Calculated properties

TPSS gives cubic Cu<sub>4</sub>SnSb (F-43m, No. 216) a near-Fermi-level density of states (DOS, window half-width ≈ 0.4 eV) of 0.328 states/eV per atom.

DFT (PBEsol) gives Bi substituting for Ta in TiTaSn4 (I4/mcm) (1 in 4) a near-Fermi-level density of states (DOS, window half-width ≈ 0.4 eV) of 0.673 states/eV per atom.

PET-OMAD-S (machine-learned potential) predicts that a neutral germanium antisite on the gold site (4-fold site) in tetragonal Ba<sub>2</sub>Au<sub>3</sub>Ga<sub>4</sub>Ge (P-4m2, No. 115) (30-atom cell, from the pure elements) has an energy of formation of 0.20 eV.

HSEsol gives a (1 1 0)-oriented orthorhombic In<sub>2</sub>GaAs<sub>3</sub> surface (C222<sub>1</sub>, No. 20) (5.7 Å film) a calculated minimum direct energy gap of 1.127 eV.

MACE-MPA-0 (machine-learned potential) gives rhombohedral Zr<sub>6</sub>ON<sub>3</sub> (R3, No. 146) a volume per atom of 14.6 A^3/atom.

r2SCAN meta-GGA predicts that a (1 1 0)-oriented cubic CoPtSi surface (F-43m, No. 216) (9.6 Å film) (remark: doubtful: it includes the strain energy of another functional's geometry) has a surface energy of 2.07 J m⁻².

r2SCAN meta-GGA predicts that a neutral Nb vacancy (site 1 of 2) in TaNb2WP4 (Pmm2) (32-atom cell) (remark: doubtful: the average over energy may be far from the value at the Fermi level itself, and can even change the other way) has a near-Fermi-level density of states (DOS, window half-width ≈ 0.4 eV) of 0.326 states/eV per atom.

HSE06 hybrid DFT predicts that a (1 0 0)-oriented orthorhombic Sn<sub>2</sub>Ge<sub>3</sub>C surface (Imm2, No. 44) (3.9 Å film) has a calculated minimum direct energy gap of 1.206 eV.

PET-OMAD-S (machine-learned potential) gives rhombohedral CaPdCuGa (R3m, No. 160) a bulk elastic modulus of 53 GPa.

MS2 gives nitrogen-site carbon (site 2 of 6) in trigonal Ga<sub>2</sub>AlN<sub>3</sub> (P3m1, No. 156) (16.7% C) (remark: doubtful) a M<sub>tot</sub> per cell of 0.235 μ_B and a largest single-site spin moment (m<sub>max</sub>) of 0.072 μ_B.

mBEEF predicts that tetragonal ZrRuIr<sub>2</sub> (P4/mmm, No. 123) has a near-Fermi-level density of states (DOS, window half-width ≈ 0.4 eV) of 0.950 states/eV per atom.

r2SCAN meta-GGA predicts that a neutral I interstitial in ScPbIO6 (P312) (27-atom cell, from the pure elements) (remark: doubtful: two programs disagree under PBEsol) has an energy of formation of 3.60 eV.

MACE-MPA-0 (machine-learned potential) predicts that a neutral vacant oxygen site (next to 2 Nb) in monoclinic Ca<sub>2</sub>Nb<sub>3</sub>O<sub>8</sub> (C2/m, No. 12) (26-atom cell, from the pure elements) has an energy of formation of 5.49 eV.

DFT (PBEsol) gives a (1 1 0)-oriented orthorhombic Ba<sub>3</sub>O surface (Cmme, No. 67) (12.0 Å film) a surface energy of 0.36 J m⁻².

DFT (PBEsol) predicts that tetragonal Sc<sub>5</sub>P<sub>4</sub>Se (I4/m, No. 87) has a near-Fermi-level density of states (DOS, window half-width ≈ 0.4 eV) of 0.207 states/eV per atom.

r2SCAN meta-GGA predicts that a neutral vacant zirconium site (site 3 of 3) in trigonal ordered Zr<sub>0.75</sub>Ti<sub>0.25</sub>As (P3m1, No. 156) (32-atom cell) has an average displacement of first-nearest-neighbor atoms away from the defect site of -0.068 angstrom and a max. displacement of host atoms of 0.114 angstrom.